DFT results

formula & system & theory & remark & result \\
\hline
aqueous cleavage of the Si-H bond of Si-H on the dimer of a nine-atom cage cut from Si(100) and capped with H (a cluster model of silicon) by acid hydrolysis with H3O⁺ & 3 additional explicit water molecules, 1 M etchant, direct pathway without adduct formation & LC-ωPBE-D3(BJ)/SMD//B3LYP-D4 & this method missed its lab check; the change with temperature is unreliable; probably too high, as the hydronium must stay beside the bond & common logarithm of the transition-state theory (TST) rate per bond per second in 1 molar etchant at 80 °C -15.1; common logarithm of the transition-state theory (TST) rate per bond per second in 1 molar etchant at 160 °C -11.7 \\
breaking of the Si–H bond in SiH2(OH)-H by aqueous OH⁻ & explicit solvation by 3 further H2O, 1 mol dm⁻³ etchant, by an associative mechanism & ωB97M-V/C-PCM//B3LYP-D4 & this method missed its lab check; the change with temperature is unreliable & common logarithm of the transition-state theory (TST) rate per bond per second in 1 molar etchant at 80 °C 4.3 \\